- GaN3Sc2 in P-3m1, #164: DFT-PBE orientationally averaged effective hole mass (harmonic average) 0.662 m_0
- PbLa2TiO6 in R-3: LDA (VWN) orientationally averaged effective hole mass (harmonic average) 0.813 m_0
- K2NbO6Sb in Pmm2, #25, (100) biaxial strain, ε = -2%: RPBE orientationally averaged effective hole mass (harmonic average) 1.196 m_0
- Pb2BiNbO6 in Pmm2: rev-vdW-DF2 (remark: doubtful) orientationally averaged effective hole mass (harmonic average) 1.470 m_0